Simulation summary

r²SCAN run on HfZrAu in I4mm, #107 finished: r2SCAN resistivity of a square wire of width 8 nm at 300 K = 47.0 micro-ohm cm
r²SCAN run on LaNiGe3 in I4mm, #107 finished: r2SCAN resistivity of a square wire of width 8 nm at 300 K = 24.4 micro-ohm cm
r²SCAN run on Ti2AlN MAX phase finished: r2SCAN resistivity of a square wire of width 8 nm at 300 K = 29.3 micro-ohm cm
r²SCAN run on PtBi2 in Fm-3m, #225 finished: r2SCAN resistivity of a square wire of width 8 nm at 300 K = 24.6 micro-ohm cm
r²SCAN run on Ho2Ni2AlB6 in Cmmm finished: r2SCAN resistivity of a square wire of width 8 nm at 300 K = 33.6 micro-ohm cm
r²SCAN run on ThMo2B6 in Immm, #71 finished: r2SCAN resistivity of a square wire of width 8 nm at 300 K = 39.4 micro-ohm cm
r²SCAN run on K2Li5Sb2 in P-3m1, #164 finished: r2SCAN resistivity of a square wire of width 8 nm at 300 K = 76.1 micro-ohm cm
r²SCAN run on Li5Ga4 in P-3m1, #164 finished: r2SCAN resistivity of a square wire of width 8 nm at 300 K = 34.3 micro-ohm cm
r²SCAN run on PtTl2 in I4/mcm, #140 finished: r2SCAN resistivity of a square wire of width 8 nm at 300 K = 50.6 micro-ohm cm
r²SCAN run on LaZn3Ga in I4mm, #107 finished: r2SCAN resistivity of a square wire of width 8 nm at 300 K = 30.4 micro-ohm cm
r²SCAN run on Pd3Hg in I4/mmm, #139 finished: r2SCAN resistivity of a square wire of width 8 nm at 300 K = 24.5 micro-ohm cm
r²SCAN run on Ca2N in R-3m finished: r2SCAN resistivity of a square wire of width 8 nm at 300 K = 26.2 micro-ohm cm
r²SCAN run on RbCu2Te2 in I4/mmm finished: r2SCAN resistivity of a square wire of width 8 nm at 300 K = 40.4 micro-ohm cm
r²SCAN run on Zr2CN in R-3m, #166 finished: r2SCAN resistivity of a square wire of width 8 nm at 300 K = 26.8 micro-ohm cm
r²SCAN run on TiSiS in P4/nmm, #129 finished: r2SCAN resistivity of a square wire of width 8 nm at 300 K = 57.0 micro-ohm cm
r²SCAN run on HfNi2Si2 in I4/mmm, #139 finished: r2SCAN resistivity of a square wire of width 8 nm at 300 K = 16.3 micro-ohm cm
r²SCAN run on Rb2InSn3O8 in R-3m, #166 finished: r2SCAN resistivity of a square wire of width 8 nm at 300 K = 70.4 micro-ohm cm
r²SCAN run on Sc2PCl2 in P-3m1, #164 finished: r2SCAN resistivity of a square wire of width 8 nm at 300 K = 30.7 micro-ohm cm
r²SCAN run on half-Heusler MgPtSn finished: r2SCAN resistivity of a square wire of width 8 nm at 300 K = 18.5 micro-ohm cm
r²SCAN run on ThPa3Co4Sn4 in I-42m finished: r2SCAN resistivity of a square wire of width 8 nm at 300 K = 212.9 micro-ohm cm
r²SCAN run on InP3 in R-3m, #166 finished: r2SCAN resistivity of a square wire of width 8 nm at 300 K = 195.5 micro-ohm cm
r²SCAN run on ScRu2Sn in Fm-3m, #225 finished: r2SCAN resistivity of a square wire of width 8 nm at 300 K = 48.5 micro-ohm cm
r²SCAN run on SrAuIn2 in Cmcm finished: r2SCAN resistivity of a square wire of width 8 nm at 300 K = 40.4 micro-ohm cm
r²SCAN run on D022 Pd3In finished: r2SCAN resistivity of a square wire of width 8 nm at 300 K = 16.7 micro-ohm cm
r²SCAN run on CaNiAl2 in Cmcm, #63 finished: r2SCAN resistivity of a square wire of width 8 nm at 300 K = 22.3 micro-ohm cm
r²SCAN run on NaAlSn in P4/nmm, #129 finished: r2SCAN resistivity of a square wire of width 8 nm at 300 K = 71.8 micro-ohm cm
r²SCAN run on Heusler LuCu2In finished: r2SCAN resistivity of a square wire of width 8 nm at 300 K = 26.1 micro-ohm cm
r²SCAN run on Ni4Be3Si in Im-3m, #229 finished: r2SCAN resistivity of a square wire of width 8 nm at 300 K = 23.5 micro-ohm cm
r²SCAN run on Sc2NS in P6_3/mmc, #194 finished: r2SCAN resistivity of a square wire of width 8 nm at 300 K = 27.9 micro-ohm cm
r²SCAN run on L12 TiAl3 in Pm-3m finished: r2SCAN resistivity of a square wire of width 8 nm at 300 K = 22.6 micro-ohm cm
r²SCAN run on AlB2-type TaB2 finished: r2SCAN resistivity of a square wire of width 8 nm at 300 K = 18.7 micro-ohm cm